First-principles data

1st TS of Al-P scission in AlP wet etching (etchant HF, water solvent, cluster model AlCl₂(H₂O)-PH₂), 3 further explicit waters, etchant at 1 mol/L, a path on which the metal first binds the new group; at this point: 3 H transfers
functional: B3LYP-D4/C-PCM
Al–P distance to the leaving group: 2.446 angstrom
unsigned wavenumber of the imaginary mode: 638 cm⁻¹